With r2SCAN-L, we obtain for substitutional nickel on the platinum site in trigonal AuPt2Y3Zn3 (space group P31m) (1 in 6) (remark: doubtful: it includes the strain energy of another functional's geometry) a ΔE_sub of 1.73 eV.
Calculations on substitutional chlorine on the tellurium site (site 6 of 8) in monoclinic Cd3Te8Zn5 (space group Cm) (1 in 24) with DFT-PBEsol (remark: doubtful) yield a ΔE_sub of 0.17 eV.
With DFT-PBEsol, we obtain for tetragonal Ag2AuSn (space group I-4m2) a calculated band-gap energy of 0.00 eV.
Calculations on substitutional tungsten on the tin site in 2H-S2Sn (space group P-3m1) (1 in 9) with rVV10 (remark: doubtful: the moment doesn't fit the electron count, so bands are partly filled on this k-mesh) yield a calculated electronic gap between occupied and empty levels of 0.000 eV.
Calculations on substitutional iron on the platinum site (next to 8 Al and 2 Cu) in tetragonal Al8CuPt2Ru (space group P422) (1 in 8) with DFT-PBEsol (remark: doubtful: the cells may differ in a second way, such as a distortion that only some of them made, so their differences needn't come from the stated change) yield an electronic DOS in a window of about ±0.4 eV centered on the Fermi energy of 0.455 states/eV per atom.
Calculations on orthorhombic BrFOSn2 (110) (space group Cmme) (5.1 Å film) with DFT (LDA) (remark: doubtful: it includes the strain energy of another functional's geometry) yield a surface energy of 0.40 J/m^2.
With MACE-MPA-0 (machine-learned potential), we obtain for substitutional sulfur on the nitrogen site in trigonal CeLi2N2 (space group P-3m1) (1 in 12) a ΔE_sub of -0.77 eV.
Calculations on tetragonal GaInMg14 (space group P4/mmm) with r2SCAN+SOC (remark: doubtful) yield an electronic DOS in a window of about ±0.4 eV centered on the Fermi energy of 0.347 states/eV per atom.